Computed values

- ScRh4Ge6 (I-42m): r2SCAN meta-GGA bulk elastic modulus 150 GPa
- C20H20Cl4I2N4 (#2): r2SCAN+rVV10 bulk elastic modulus 13 GPa
- Ga2Cr4O9 (#165): r2SCAN+U bulk elastic modulus 235 GPa
- FeRh3Ga4 (#123): r2SCAN meta-GGA bulk elastic modulus 177 GPa
- LaZn3Al (#67): r2SCAN meta-GGA bulk elastic modulus 78 GPa
- ScRuZn4 (#216): r2SCAN meta-GGA bulk elastic modulus 137 GPa
- ZrTi2Ga4 (I4/mmm): r2SCAN meta-GGA bulk elastic modulus 124 GPa
- Nb3ICl7 (P3m1): r2SCAN+rVV10 bulk elastic modulus 24 GPa
- V2PtGa (#123): r2SCAN meta-GGA bulk elastic modulus 166 GPa
- Ba6ZnRu2O12 (C2/m): r2SCAN meta-GGA bulk elastic modulus 100 GPa
- ZrPtSi3 (P2/m): r2SCAN meta-GGA bulk elastic modulus 156 GPa
- Ti(AsO4)F (#15): r2SCAN meta-GGA bulk elastic modulus 65 GPa
- Nb5Ru6Pt (#71): r2SCAN meta-GGA bulk elastic modulus 255 GPa
- LaPtInGa2 (#129): r2SCAN meta-GGA bulk elastic modulus 90 GPa
- V3InC (Cmcm): r2SCAN meta-GGA bulk elastic modulus 145 GPa
- ordered Mg0.5Zn0.5S (#122): r2SCAN meta-GGA bulk elastic modulus 68 GPa